Simulation summary

Within r²SCAN, In_Mg⁰ in tetragonal SrMg₂In₉ in P4/mmm (24-atom supercell, referenced to the pure elements) is found to have an E_form of 0.31 eV.

Within rVV10, Vac_S⁰ (site 2 of 4) in trigonal W₃VS₄Se₄ in P3m1 (36-atom supercell, referenced to the pure elements) is found to have an E_form of 1.76 eV.